DFT results

Q: What does DFT-HSE06 give for substitutional silicon on the zinc site (SiZn) in InGaZnO glass (atomic ratio In:Ga:Zn:O = 14.3:14.3:14.3:57.1) (remark: this method failed its lab check; a learned potential made the glass; often metastable; the carrier often lies away from the defect)?
A: The σ of ε(+2/0) − E$_{VBM}$ over sites is 0.10 eV.

Q: What does DFT-HSE06 give for V on Ta's site in amorphous Ta2O5 (remark: this method failed its lab check; a learned potential made the glass)?
A: The σ of ε(+1/0) − E$_{VBM}$ over sites is 0.26 eV, the σ of ε(0/-1) − E$_{VBM}$ over sites is 0.21 eV, the σ of ε(-1/-2) − E$_{VBM}$ over sites is 0.16 eV and the σ of ε(-2/-3) − E$_{VBM}$ over sites is 0.14 eV.

Q: What does DFT-HSE06 give for substitutional gallium on the silicon site (GaSi) in SiO glass (atomic ratio Si:O = 33.3:66.7) (remark: this method failed its lab check; a learned potential made the glass; HSE06 spreads holes too much in silica; often metastable)?
A: The σ of ε(-1/-2) − E$_{VBM}$ over sites is 0.55 eV.

Task: estimate the DFT-HSE06 result for substitutional titanium on the germanium site (TiGe) in GeO glass (atomic ratio Ge:O = 33.3:66.7) (remark: this method failed its lab check; a learned potential made the glass; often metastable).
Answer: σ of ε(0/-1) − E$_{VBM}$ over sites 0.28 eV and σ of ε(0/-2) − E$_{VBM}$ over sites 0.72 eV

Q: What does DFT-HSE06 give for substitutional tin on the scandium site (SnSc) in ScO glass (atomic ratio Sc:O = 40:60) (remark: this method failed its lab check; a learned potential made the glass)?
A: The σ of ε(+1/0) − E$_{VBM}$ over sites is 0.16 eV, the σ of ε(0/-1) − E$_{VBM}$ over sites is 0.25 eV and the σ of ε(+1/-1) − E$_{VBM}$ over sites is 0.13 eV.

Q: What does DFT-HSE06 give for a chlorine interstitial defect ($\mathrm{Cl_{i}}$) in HfSiNO glass (atomic ratio Hf:Si:N:O = 18.2:18.2:18.2:45.5) (remark: this method failed its lab check in oxides; a learned potential made the glass)?
A: The σ of ε(+1/0) − E$_{VBM}$ over sites is 0.36 eV, the σ of ε(0/-1) − E$_{VBM}$ over sites is 0.37 eV and the σ of ε(+1/-1) − E$_{VBM}$ over sites is 0.33 eV.

Q: What does DFT-HSE06 give for substitutional gold on the silicon site (AuSi) in SiNO glass (atomic ratio Si:N:O = 40:40:20) (remark: this method failed its lab check in oxides; a learned potential made the glass)?
A: The σ of ε(-1/-2) − E$_{VBM}$ over sites is 0.51 eV.

Task: estimate the DFT-HSE06 result for an iron interstitial defect ($\mathrm{Fe_{i}}$) in HfSiO glass (atomic ratio Hf:Si:O = 16.7:16.7:66.7) (remark: this method failed its lab check; a learned potential made the glass).
Answer: σ of ε(+3/+2) − E$_{VBM}$ over sites 0.50 eV, σ of ε(+2/+1) − E$_{VBM}$ over sites 0.34 eV and σ of ε(+1/0) − E$_{VBM}$ over sites 0.24 eV